DFT results

r²SCAN+rVV10 on r²SCAN geometries gives the recoil ejection of F from the surface of H/Si(111) (initially one H atop each surface Si) with 0.9 × 10¹⁴ cm⁻² of the H replaced by F (PKA: outermost F with 1 F–Si bond to the surface, direction: outward normal, cell: 1.15 nm², temperature: 0 K) (remark: the same calculation in r2SCAN missed its lab check on differences between elements' cohesive energies) an energy required to fully detach neutral F without re-optimisation of any atomic positions of 5.86 eV.
RPBE on r²SCAN geometries gives the recoil ejection of SiF2 from the surface of α-quartz SiO2(0001) with 9.7 F per nm² (whole SiF2 group kicked along the outward surface normal, 2 Si–O bonds to the surface, group's Si atom 1.29 Å below the topmost atom, 1.44 nm² cell, 0 K) (remark: not checked against measurements) a ΔE for removal of neutral SiF2 to infinity (all atoms frozen) of 9.26 eV.
r²SCAN+rVV10 on r²SCAN geometries predicts that the recoil ejection of F from the surface of dimerized Si0.5Ge0.5(100) (2×1) precovered with one H per dimer atom and loaded with an additional 4.9 HF per nm² (PKA: outermost F with 1 F–Si bond to the surface, direction: outward normal, cell: 1.22 nm², temperature: 0 K) (remark: not checked against measurements) has an energy required to fully detach neutral F without re-optimisation of any atomic positions of 6.77 eV.